O substituting for P at the (110) antiphase boundary in gallium monophosphide (GaP) in F-43m (laterally displaced from the ideal structure, net charge +1 e (e > 0)) was studied in r²SCAN (remark: the charge may not stay on the guest), where its Q_Bader(O), site nearest the fault plane equals -1.29 e, its dNN(O), site closest to fault plane equals 1.924 Å, its QTAIM charge of O at a site remote from the fault equals -1.29 e and its dNN(O) far from the fault equals 2.013 Å.

The aluminum vacancy neighboring a substitutional gallium impurity at the aluminum site in alpha-aluminum(III) oxide (charge -1, spin 1, about C1 symmetry, nucleus: O with 3 Al at 1.87 to 1.99 Å, 7.0 Å from the atom with the most spin) was studied in HSE, where its isotropic hyperfine parameter a for ¹⁷O equals -26.5 MHz, its A_dip(¹⁷O) (A∥ = A_iso + 2A_dip) equals -61.9 MHz, its oxygen-17 quadrupole coupling constant (QCC) equals -13.1 MHz, its quadrupolar asymmetry parameter ηQ equals 0.23, its integrated spin magnetization in the atom's Voronoi volume equals 0.799 electrons and its s-projected spin magnetization within the atom's PAW sphere equals 0.012 electrons.

Within transition-state theory on rev-vdW-DF2//r2SCAN+rVV10, the etch step H(g) → H (on the site's own Ge), with the surface's Ge-Si and Ge-Cl parted, and Si-Cl formed (the first reaction of H• near the Ge-Si back bond of (*Si)GeCl3; once the site has reacted with 2 Cl2) on Si0.5Ge0.5(100)-(2×1) with its dimer atoms each bearing one Cl (Ge site, starting bonds (Å): Cl 2.17, Cl 2.17, Cl 2.17, Si 2.52, cell 1.22 nm²) (remark: r2SCAN+rVV10 missed its lab check on barriers; another bond may react more easily; includes the strain of a crowded layer; one random arrangement of the alloy; semilocal DFT tends to lower or remove radicals' barriers; the path was followed in a higher electronic state) is found to have a log10 of the reaction rate per free site (s⁻¹) from the gas at 1 Torr and 25 °C of 2.8, a log10 of the reaction rate per free site (s⁻¹) from the gas at 1 Torr and 250 °C of 3.7 and a log10 of the reaction rate per free site (s⁻¹) from the gas at 1 Torr and 600 °C of 4.3.

Os dissolved in AlSc in Pm-3m (rich limits from the elemental reference phases or the onset of spontaneous vacancy formation, neglecting secondary compound phases) was studied in optB86b-vdW on r2SCAN geometries (remark: the same calculation in r2SCAN missed its lab check; this route is in doubt), where its equilibrium activation energy for diffusion by the Sc vacancy mechanism, relative to its most stable site (Sc-rich limit) equals 4.88 eV and its equilibrium activation energy Q for diffusion via Sc vacancies in the Al-rich limit, measured from its lowest-energy site equals 2.03 eV.

the gas-phase abstraction GeH4 + O → GeH3 + OH was studied in ωB97X-D3(BJ), where its change in entropy from reactants to products at 298 K and 1 bar equals 35.1 J/(mol K) and its zero-point vibrational energy contribution to the heat of reaction equals -3.3 kJ/mol.

Within BEEF-vdW on rev-vdW-DF2 geometries, an ordered monolayer of the thiol C8H18S (R-SH → RS* + ½ H2, R = octyl) on bare WC(0001), ending in W (remark: not checked against measurements; a small difference, which magnifies errors) is found to have a ΔE per added molecule (3.90 → 4.55 molecules/nm², ΔE < 0 favorable) of -1.8 eV and a ΔE per added molecule (4.55 → 5.47 molecules/nm², ΔE < 0 favorable) of -0.3 eV.

the transition state of the gas-phase protolysis WHCp2F + HF → WCp2F2 + H2 (singlet-state reaction) was studied in ωB97X-D3(BJ), where its W-H distance (breaking bond) equals 1.67 Å, its Mayer bond order of the scissile tungsten–hydrogen bond equals 0.85, its H-F distance (breaking bond) equals 2.10 Å, its Mayer bond order of the scissile hydrogen–fluorine bond equals 0.00, its interatomic distance R(W-F) of the incipient bond equals 2.64 Å and its MBO of the forming W–F bond equals 0.30.

A substitutional yttrium impurity at the hafnium site neighboring a substitutional tin impurity at the hafnium site in monoclinic hafnium(IV) oxide in P2_1/c (charge +1, spin 1, about C1 symmetry, nucleus: Y with 7 O at 2.20 to 2.38 Å, part of the defect, 2.25 Å from the atom with the most spin) was studied in HSE (remark: the isotropic part lacks core polarization), where its ⁸⁹Y principal hyperfine coupling constant (smallest in magnitude) equals -1.36 MHz, its intermediate-magnitude principal component of A(⁸⁹Y) equals -1.79 MHz and its yttrium-89 principal hyperfine coupling of greatest magnitude equals -5.59 MHz.